Simulation summary

We ran r²SCAN+rVV10 on a substitutional Pb impurity at the Bi site (Pb_Bi) (3-fold site) in Bi₂OS₂ in Cmc2₁ (1/12 substitution) (remark: doubtful: it includes the strain energy of another functional's geometry) and found that its substitution energy is 0.7 eV. When a substitutional Si impurity at the As site (Si_As) in InAsS₃ in Pnma (1/8 substitution) is calculated with r²SCAN+D4 (remark: doubtful), the substitution energy is 0.0 eV. We ran HSE06 on the (001) surface of RbHgBr3 in C2/m (20.4 Å film) and found that its valence band maximum below the vacuum level is 7.1 eV. We ran OFR2 on the (10-11) surface of TiAg2 in P6/mmm (6.7 Å film) and found that its theoretical E_gap is 0.0 eV. When Ni₂SrSb₂ in P4/nmm is calculated with PET-OMat-S (machine-learned potential), the shear modulus (VRH average) is 11.84 GPa, the Young's modulus (Voigt–Reuss–Hill average) is 33.77 GPa, the second-order elastic constant C11 is 117.2 GPa, the second-order elastic constant C12 is 44.97 GPa, the second-order elastic constant C13 is 62.15 GPa and the second-order elastic constant C33 is 113.5 GPa. When a (100)-oriented Rh₂TaMg surface in I4/mmm (slab thickness = 6.3 Å) is calculated with rev-vdW-DF2, the theoretical E_gap is 0.0 eV. We ran HSE06 on the (010) surface of Sc4N2Se3 in C2/m (7.3 Å film) and found that its valence band maximum below the vacuum level is 5.3 eV. When a neutral Zn monovacancy (V_Zn) in Zn₃Cu₂AuHf₃ in P31m (27-atom supercell) is calculated with r²SCAN+D3(BJ), the electronic density of states near the Fermi level (within about 0.4 eV) is 0.622 states/eV per atom. When Al₂ZnCu₃ in Imma is calculated with PET-OMAD-S (machine-learned potential), the lowest zone-center optical phonon frequency (negative if imaginary) is -49.79 1/cm. When a substitutional Cd impurity at the In site (Cd_In) (next to 4 P) in Ga₃In₃P₂As₄ in P3m1 (1/9 substitution) is calculated with HSE06, the theoretical maximum gap around the Fermi energy is 0.781 eV and the theoretical energy gap between occupied and unoccupied states is 0.000 eV. When a substitutional Pb impurity at the Tl site (Pb_Tl) in ReTl₂Cl₆ in Fm3̄m (1/8 substitution) is calculated with SCAN+rVV10 (remark: not the ground state), the total spin magnetic moment of the cell is 11 μB and the largest local spin magnetic moment μ_spin is 2.199 μB. When Al₄Ni₂Mn in R3̄m is calculated with HSE06, the electronic density of states near the Fermi level (within about 0.4 eV) is 0.226 states/eV per atom, the electron spin polarization in an energy window around E_F is 22.12 % and the largest local spin magnetic moment μ_spin is 3.697 μB. When Bi substituting for Sn (12-fold site) in Pt5Sn2 in P4/mmm (25% Bi) is calculated with PBEsol, the electronic density of states near the Fermi level (within about 0.4 eV) is 0.370 states/eV per atom. We ran r²SCAN+D3(BJ) on a neutral Se vacancy (site 3 of 4) in Hf3Se4Te2 in P3m1 (36-atom cell, from the pure elements) and found that its formation energy E_f is 4.5 eV. When a neutral Ba monovacancy (V_Ba) in Mg₄BaGeSi₂ in P4/mmm (32-atom supercell) is calculated with HSE06, the electronic density of states near the Fermi level (within about 0.4 eV) is 0.198 states/eV per atom. We ran HISS on a substitutional Mo impurity at the Nb site (Mo_Nb) in NbTa₂VC₄ in R3̄m (1/4 substitution) and found that its electronic density of states near the Fermi level (within about 0.4 eV) is 0.270 states/eV per atom. When the (010) surface of CoPTe in P21/c (14.4 Å film) is calculated with r²SCAN+rVV10, the electron affinity (EA) is 4.8 eV. When the (010) surface of Ag2SnTe3 in Fdd2 (13.5 Å film) is calculated with PET-OMat-S (machine-learned potential), the surface energy γ is 0.2 J m-2. When a (101)-oriented yttrium titanium oxysulfide surface in I4/mmm (slab thickness = 7.4 Å) is calculated with PBEsol, the valence band maximum below the vacuum level is 5.0 eV. When a neutral S monovacancy (V_S) in Ag₃CrS₄ in I4̄2m (32-atom supercell) is calculated with HISS, the total spin magnetic moment of the cell is 6 μB and the largest local spin magnetic moment μ_spin is 2.620 μB. We ran LDA on a neutral Te monovacancy (v_Te) (site 4 of 5) in VMo₃S₃Te₅ in P1 (24-atom supercell) (remark: doubtful: the average over energy may be far from the value at the Fermi level itself, and can even change the other way) and found that its electronic density of states near the Fermi level (within about 0.4 eV) is 0.299 states/eV per atom. We ran DD-r²SCANH on a substitutional Hg impurity at the Ag site (Hg_Ag) in AgAuC₄N₄ in P2/c (1/4 substitution) (remark: doubtful: the result may have an error that comes from the set-up or the analysis) and found that its theoretical maximum gap around the Fermi energy is 3.177 eV. When a neutral Al antisite on the Ti site (Al_Ti) in Al₃Ru₆NbTi₂ in P3̄m1 (36-atom supercell) is calculated with r2SCAN, the electronic density of states near the Fermi level (within about 0.4 eV) is 0.629 states/eV per atom. When a (101̄0)-oriented Al₃ZnTi₂ surface in P6₃/mmc (slab thickness = 4.4 Å) is calculated with r2SCAN, the work function Φ is 4.2 eV. We ran r²SCAN+SOC on the (100) surface of Si3Ge2Sn in I-4m2 (4.0 Å film, hydrogen-capped) (remark: doubtful: it includes the strain energy of another functional's geometry) and found that its surface energy referenced to the bulk and molecular H₂ is 0.231 J m-2. When Cd₅Zn₃S₈ in Pm is calculated with HSE06, the formation energy referenced to the R3m phases of CdS and ZnS is 16.54 meV per atom. We ran r2SCAN on In2Ti2O7 in C2/m and found that its enthalpy of formation is -2.7 eV atom⁻¹. We ran PBEsol on neutral interstitial H (Hᵢ) in GaRhHfMg in F4̄3m (32-atom host supercell, chemical potentials taken from the elemental phases) and found that its formation energy E_f is -0.2 eV. We ran PBEsol on a neutral Cu vacancy (site 2 of 3) in Cu3Zn in C2/m (32-atom cell) and found that its electronic density of states near the Fermi level (within about 0.4 eV) is 0.270 states/eV per atom. We ran rev-vdW-DF2 on a (100)-oriented SnAg₂STe₂ surface in Cmc2₁ (slab thickness = 19.9 Å) and found that its valence band maximum below the vacuum level is 5.0 eV. Experiment gives bulk PtS2 (P-3m1) a band gap of 0.95 eV (layer-type structure). When the (001) surface of PtS2 in Fd-3m (7.5 Å film) is calculated with HISS+SOC, the theoretical E_gap is 1.0 eV. When Cr₃Zn₂O₈ in C2/m is calculated with PBEsol, the cell volume per atom is 10 A^3/atom.